Relaxed structures from a DFT study of CH3CNCH3 adsorbed on Ni/Si-terminated NiSi(010) (axes b < a < c)

They can include metastable forms and reference structures, such as a clean host or a free molecule. Learned potentials proposed many of the starting structures, and made any amorphous part.

A slab (C3H6NNi40Si40), relaxed in rev-vdW-DF2 with the first 32 atoms held:
90
Lattice="11.2008 0 0 -5.6004 10.3126 0 0 0 22.5" pbc="T T F"
Ni 1.742 0.04 6
Ni 7.342 0.04 6
Si -0.473 0.931 6
Si 5.128 0.931 6
Ni 1.058 2.618 6
Ni 6.659 2.618 6
Si 3.273 3.509 6
Si 8.873 3.509 6
Ni 1.742 5.196 6
Ni 7.343 5.196 6
Si -0.473 6.087 6
Si 5.128 6.087 6
Ni 1.058 7.774 6
Ni 6.659 7.774 6
Si -2.328 8.666 6
Si 3.273 8.666 6
Si 2.328 1.647 7.682
Si 7.928 1.647 7.682
Ni -1.058 2.538 7.682
Ni 4.542 2.538 7.682
Si 0.473 4.225 7.682
Si 6.073 4.225 7.682
Ni -1.742 5.117 7.682
Ni 3.858 5.117 7.682
Si -3.273 6.803 7.682
Si 2.328 6.803 7.682
Ni -1.058 7.695 7.682
Ni 4.542 7.695 7.682
Si 0.473 9.382 7.682
Si 6.073 9.382 7.682
Ni -1.742 10.273 7.682
Ni 3.858 10.273 7.682
Ni 1.728 0.06 9.348
Si 5.144 0.958 9.326
Ni 1.044 2.624 9.343
Si -0.444 6.082 9.34
Si -2.359 8.681 9.32
Ni 7.363 0.053 9.362
Si -0.49 0.928 9.375
Ni 6.663 2.633 9.351
Si 3.268 3.522 9.358
Si 8.868 3.503 9.356
Ni 1.753 5.201 9.368
Ni 7.333 5.195 9.397
Si 5.127 6.084 9.359
Ni 1.079 7.787 9.382
Ni 6.645 7.785 9.355
Si 3.281 8.683 9.356
Ni -1.062 7.707 10.94
Si 2.314 1.66 11.028
Ni 4.506 2.534 11.029
Si 0.449 4.19 11.03
Ni -1.728 5.1 11.008
Si -3.203 6.827 10.996
Ni 4.537 7.71 11.031
Si 0.42 9.43 10.988
Ni -1.742 10.306 10.955
Si 7.932 1.625 11.05
Ni -1.086 2.517 11.055
Si 6.04 4.195 11.065
Ni 3.888 5.123 11.078
Si 2.357 6.789 11.058
Si 6.082 9.382 11.05
Ni 3.898 10.267 11.128
Ni 7.351 5.259 12.505
Ni 0.98 7.834 12.477
Ni 6.815 7.858 12.546
Ni 7.293 0.05 12.569
Ni 1.795 0.068 12.572
Ni 6.633 2.612 12.579
Ni 1.062 2.652 12.601
Ni 1.708 5.216 12.555
Si -0.413 6.072 12.625
Si -0.346 0.911 12.716
Si 5.146 0.87 12.698
Si 3.177 3.49 12.669
Si 8.752 3.486 12.665
Si 5.252 6.204 12.653
Si 3.151 8.609 12.667
Si -2.249 8.693 12.685
C 4.49 6.784 14.296
N 3.757 7.888 14.274
H 2.615 9.35 15.254
H 5.402 5.205 15.424
C 3.179 8.442 15.507
C 4.744 6.069 15.584
H 3.792 5.709 16.013
H 2.493 7.721 15.978
H 3.979 8.701 16.216
H 5.209 6.731 16.333

A slab (C3H6NNi40Si40), relaxed in rev-vdW-DF2 with the first 32 atoms held:
90
Lattice="11.2008 0 0 -5.6004 10.3126 0 0 0 22.5" pbc="T T F"
Ni 1.742 0.04 6
Ni 7.342 0.04 6
Si -0.473 0.931 6
Si 5.128 0.931 6
Ni 1.058 2.618 6
Ni 6.659 2.618 6
Si 3.273 3.509 6
Si 8.873 3.509 6
Ni 1.742 5.196 6
Ni 7.343 5.196 6
Si -0.473 6.087 6
Si 5.128 6.087 6
Ni 1.058 7.774 6
Ni 6.659 7.774 6
Si -2.328 8.666 6
Si 3.273 8.666 6
Si 2.328 1.647 7.682
Si 7.928 1.647 7.682
Ni -1.058 2.538 7.682
Ni 4.542 2.538 7.682
Si 0.473 4.225 7.682
Si 6.073 4.225 7.682
Ni -1.742 5.117 7.682
Ni 3.858 5.117 7.682
Si -3.273 6.803 7.682
Si 2.328 6.803 7.682
Ni -1.058 7.695 7.682
Ni 4.542 7.695 7.682
Si 0.473 9.382 7.682
Si 6.073 9.382 7.682
Ni -1.742 10.273 7.682
Ni 3.858 10.273 7.682
Ni 7.361 0.042 9.342
Ni 1.743 0.053 9.346
Si 8.849 3.503 9.342
Si -0.444 6.103 9.322
Ni 1.074 7.798 9.342
Si -2.345 8.688 9.323
Si -0.462 0.924 9.355
Si 5.134 0.948 9.358
Ni 1.071 2.623 9.398
Ni 6.652 2.628 9.371
Si 3.277 3.509 9.363
Ni 1.754 5.204 9.363
Ni 7.324 5.204 9.381
Si 5.121 6.104 9.356
Ni 6.641 7.79 9.36
Si 3.296 8.665 9.374
Si 7.96 1.607 11.029
Ni -1.067 2.515 11.012
Si 0.39 4.248 10.996
Ni -1.75 5.133 10.95
Ni 3.865 5.137 11.037
Si -3.235 6.848 11
Si 2.325 6.82 11.039
Ni -1.065 7.724 10.95
Si 0.479 9.394 11.022
Si 6.079 9.362 11.046
Ni -1.709 10.268 11.022
Si 2.357 1.611 11.063
Ni 4.51 2.546 11.085
Si 6.038 4.222 11.059
Ni 4.511 7.69 11.121
Ni 3.896 10.25 11.059
Ni 6.7 2.634 12.538
Ni 1.061 2.688 12.512
Ni 7.402 5.247 12.5
Ni 1.583 5.294 12.519
Ni 1.769 0.033 12.589
Ni 7.34 0.064 12.595
Si 8.813 3.491 12.633
Si 3.14 3.648 12.643
Ni 1.007 7.807 12.565
Ni 6.71 7.794 12.576
Si -0.345 0.915 12.667
Si 5.227 0.911 12.658
Si -0.553 6.125 12.686
Si 5.227 6.053 12.699
Si -2.339 8.604 12.702
Si 3.151 8.634 12.726
N 3.958 4.093 14.259
C 4.722 5.171 14.313
H 3.011 2.461 15.171
C 3.753 3.229 15.427
H 5.95 6.493 15.474
C 5.317 5.607 15.615
H 4.699 2.734 15.702
H 5.928 4.81 16.07
H 3.385 3.811 16.285
H 4.516 5.855 16.334

A slab (C3H6NNi40Si40), relaxed in rev-vdW-DF2 with the first 32 atoms held:
90
Lattice="11.2008 0 0 -5.6004 10.3126 0 0 0 22.5" pbc="T T F"
Ni 1.742 0.04 6
Ni 7.342 0.04 6
Si -0.473 0.931 6
Si 5.128 0.931 6
Ni 1.058 2.618 6
Ni 6.659 2.618 6
Si 3.273 3.509 6
Si 8.873 3.509 6
Ni 1.742 5.196 6
Ni 7.343 5.196 6
Si -0.473 6.087 6
Si 5.128 6.087 6
Ni 1.058 7.774 6
Ni 6.659 7.774 6
Si -2.328 8.666 6
Si 3.273 8.666 6
Si 2.328 1.647 7.682
Si 7.928 1.647 7.682
Ni -1.058 2.538 7.682
Ni 4.542 2.538 7.682
Si 0.473 4.225 7.682
Si 6.073 4.225 7.682
Ni -1.742 5.117 7.682
Ni 3.858 5.117 7.682
Si -3.273 6.803 7.682
Si 2.328 6.803 7.682
Ni -1.058 7.695 7.682
Ni 4.542 7.695 7.682
Si 0.473 9.382 7.682
Si 6.073 9.382 7.682
Ni -1.742 10.273 7.682
Ni 3.858 10.273 7.682
Ni 1.728 0.06 9.349
Si 5.144 0.958 9.326
Ni 1.044 2.625 9.343
Si -0.444 6.082 9.34
Si -2.359 8.681 9.32
Ni 7.363 0.053 9.362
Si -0.49 0.928 9.375
Ni 6.663 2.633 9.351
Si 3.269 3.522 9.358
Si 8.868 3.503 9.356
Ni 1.753 5.202 9.368
Ni 7.333 5.195 9.396
Si 5.127 6.084 9.359
Ni 1.079 7.787 9.382
Ni 6.645 7.785 9.354
Si 3.28 8.683 9.355
Ni -1.062 7.707 10.941
Si 7.932 1.626 11.05
Si 2.314 1.66 11.028
Ni 4.506 2.534 11.03
Si 0.45 4.191 11.031
Ni -1.728 5.1 11.008
Si -3.203 6.827 10.996
Ni 4.537 7.709 11.03
Si 0.42 9.43 10.988
Ni -1.742 10.306 10.956
Ni -1.085 2.517 11.054
Si 6.04 4.195 11.065
Ni 3.889 5.124 11.079
Si 2.357 6.789 11.058
Si 6.082 9.382 11.05
Ni 3.898 10.267 11.128
Ni 7.351 5.259 12.504
Ni 0.981 7.835 12.478
Ni 6.816 7.858 12.547
Ni 1.795 0.068 12.572
Ni 7.293 0.051 12.568
Ni 6.633 2.612 12.579
Ni 1.063 2.652 12.602
Ni 1.708 5.217 12.556
Si -0.412 6.073 12.626
Si -0.346 0.911 12.716
Si 5.146 0.87 12.698
Si 3.178 3.49 12.67
Si 8.752 3.486 12.665
Si 5.253 6.204 12.653
Si 3.151 8.611 12.665
Si -2.249 8.693 12.685
C 4.506 6.8 14.298
N 3.769 7.902 14.273
H 2.632 9.37 15.248
H 5.447 5.245 15.434
C 3.206 8.469 15.506
C 4.781 6.103 15.591
H 3.836 5.737 16.032
H 2.533 7.75 15.999
H 4.015 8.745 16.198
H 5.244 6.778 16.329
